Calculated properties

- In3ZnPt4Y2 in P-4m2: r2SCAN theoretical bandgap energy 0.00 eV